Task: estimate the DFT-PBE result for Ni3S2 (R32).
Answer: density of states within about 0.4 eV of the Fermi level 0.461 states/eV per atom